crystal	case	theory	remark	result
a-In-Ti-O (In:Ti = 5:1) containing an H_i defect	mean over sites	HSE06 (relaxed in HSE06)	a learned potential made the glass; not checked against measurements; the RPA puts such levels lower in energy; single trapped electrons weren't searched, and may be lower in hybrids	(+1/-1) transition level below the conduction band minimum (only hydride configurations counted for charge -1) -0.88 eV
interstitial Se inside the layer in free-standing monolayer 2H-WSe2	-	DFT-HSE06	the same atoms are lower as another defect; such values missed their lab check	acceptor level (0/-1) below E$_{c}$ 0.24 eV
a-Ga-Zn-O (Ga:Zn = 1:1) containing an O_i defect	at a site where it rests at charge 0 as a peroxide ion, with O bonded to Ga at 1.92 Å, Ga at 1.93 Å, and O bonded to Zn at 2.04 Å, Zn at 2.13 Å	HISS	a learned potential made the glass; not checked against measurements, and a related check on crystals missed; one site in one model; may include the glass's own relaxation; includes a lasting rearrangement of the glass	transition level (0/-2) below E$_{c}$ 1.88 eV; transition level (0/-2) above E$_{v}$ 1.88 eV
N on O's site in amorphous Ga-Zn oxide (Ga:Zn = 2:1)	at an O site originally bonded to Ga at 1.80 Å, Ga at 1.84 Å, Zn at 2.13 Å	DD-PBE0	a learned potential made the glass; not checked against measurements, and a related check on crystals missed; one site in one model	transition level (+1/-1) below E$_{c}$ 1.96 eV; transition level (+1/-1) above E$_{v}$ 2.28 eV
substitutional fluorine impurity (F_O) in low-density (4.75 g cm⁻³) amorphous InGaZnO$_{4}$	at an O site originally bonded to Ga at 1.88 Å, In at 2.10 Å, In at 2.22 Å, Zn at 2.47 Å	HSE06 (relaxed in HSE06)	a learned potential made the glass; not checked against measurements; one site in one model; may include the glass's own relaxation; includes a lasting rearrangement of the glass; a lower form of another sort isn't counted	transition level (+1/-1) below E$_{c}$ -0.06 eV
F on O's site in amorphous Ga-Zn oxide (Ga:Zn = 1:2)	at an O site originally bonded to Ga at 1.86 Å, Ga at 1.88 Å, Zn at 1.96 Å	HISS	a learned potential made the glass; not checked against measurements; one site in one model; one of its charges may have a lower form	transition level (+1/-1) below E$_{c}$ -0.17 eV
interstitial molecular O$_{2}$ in amorphous gallium zinc oxide (Ga:Zn = 5:1)	at a site beside a void where it rests at charge 0 as a triplet O2 molecule, with O bonded to no metal, and O bonded to no metal	HSE06 (relaxed in HSE06)	a learned potential made the glass; not checked against measurements, and a related check on crystals missed; one site in one model	transition level (0/-2) below E$_{c}$ 1.21 eV; acceptor level (0/-1) below E$_{c}$ 1.54 eV